Simulation summary

[B2GP-PLYP-D3(BJ)//ωB97X-D3(BJ)] gaseous SiEt(NMe2)2, name: bis(dimethylamido)(ethyl)silicon (remark: not checked against measurements): vertical ionisation energy (VIE) = 6.20 eV, adiabatic ionization energy (AIE) = 5.01 eV, vertical electron affinity = 0.09 eV, adiabatic electron affinity EA_ad = 0.88 eV, VDE of the anion = 1.50 eV
[r2SCAN-D4//ωB97X-D3(BJ)] gaseous Cu(NH2), name: amidocopper (remark: not checked against measurements): vertical ionisation energy (VIE) = 8.35 eV, adiabatic ionization energy (AIE) = 7.92 eV, vertical electron affinity = 0.84 eV, adiabatic electron affinity EA_ad = 0.85 eV, VDE of the anion = 0.92 eV
[CCSD(T)//ωB97X-D3(BJ)] gaseous RuO, name: ruthenium monoxide: vertical ionisation energy (VIE) = 8.56 eV
[CCSD(T)//ωB97X-D3(BJ)] gaseous AlH3(py), name: trihydrido(pyridine)aluminium (remark: not checked against measurements): vertical ionisation energy (VIE) = 9.58 eV, adiabatic ionization energy (AIE) = 8.41 eV, vertical electron affinity = 0.35 eV, adiabatic electron affinity EA_ad = 0.82 eV, VDE of the anion = 1.02 eV
[B2GP-PLYP-D3(BJ)//ωB97X-D3(BJ)] gaseous IrF2(NH2), name: amidodifluoroiridium (remark: not checked against measurements; spin-contaminated): vertical ionisation energy (VIE) = 9.21 eV, adiabatic ionization energy (AIE) = 9.13 eV
[ωB97M-V//ωB97X-D3(BJ)] gaseous MgCl(OEt), name: chloro(ethoxo)magnesium (remark: not checked against measurements): vertical ionisation energy (VIE) = 9.77 eV, adiabatic ionization energy (AIE) = 9.24 eV, vertical electron affinity = 0.12 eV, adiabatic electron affinity EA_ad = 0.60 eV, VDE of the anion = 1.48 eV
[B2GP-PLYP-D3(BJ)//ωB97X-D3(BJ)] gaseous TaCl4(OCH2CF3), name: tetrachloro(2,2,2-trifluoroethoxo)tantalum (remark: not checked against measurements): vertical ionisation energy (VIE) = 10.98 eV, IP_ad (cation rearranges during geometry optimization) = 9.92 eV, vertical electron affinity = 1.49 eV, adiabatic electron affinity EA_ad = 2.26 eV, VDE of the anion = 2.60 eV
[ωB97M-V//ωB97X-D3(BJ)] gaseous WCl2Br3, name: tribromodichlorotungsten (remark: not checked against measurements; far from the other functionals): vertical ionisation energy (VIE) = 8.77 eV, adiabatic ionization energy (AIE) = 8.59 eV, adiabatic electron affinity EA_ad = 3.71 eV, VDE of the anion = 3.85 eV
[r2SCAN-D4//ωB97X-D3(BJ)] gaseous HfCpCl, name: chloro(cyclopentadienyl)hafnium (remark: not checked against measurements; a ground state's spin is unsure): vertical ionisation energy (VIE) = 6.83 eV, adiabatic ionization energy (AIE) = 6.44 eV, vertical electron affinity = 0.67 eV, adiabatic electron affinity EA_ad = 0.69 eV
[r2SCAN-D4//ωB97X-D3(BJ)] gaseous Al(GeH3)Cl2, name: dichloro(germyl)aluminium (remark: not checked against measurements): vertical ionisation energy (VIE) = 10.03 eV, adiabatic ionization energy (AIE) = 9.23 eV, vertical electron affinity = 0.40 eV, adiabatic electron affinity EA_ad = 1.42 eV, VDE of the anion = 2.36 eV
[CCSD(T)//ωB97X-D3(BJ)] gaseous BH(CO), name: carbonylhydridoboron (remark: not checked against measurements): vertical ionisation energy (VIE) = 9.33 eV, adiabatic ionization energy (AIE) = 9.13 eV, vertical electron affinity = 1.04 eV, adiabatic electron affinity EA_ad = 1.18 eV, VDE of the anion = 1.24 eV
[ωB97M-V//ωB97X-D3(BJ)] gaseous Mn2(CO)10, name: dimanganese decacarbonyl (remark: not checked against measurements; the double hybrid and the other functionals disagree): vertical ionisation energy (VIE) = 7.95 eV, vertical electron affinity = 0.53 eV, adiabatic electron affinity EA_ad = 1.46 eV, VDE of the anion = 2.14 eV